Simulation summary

We ran r²SCAN on alpha-AgSbS2 (C2/c) (-0.75% uniaxial strain along [001]) and found that its theoretical E_g is 1.60 eV. Measurements on unstrained AgSbS2 (miargyrite, C2/c) find a band gap of 1.7 eV.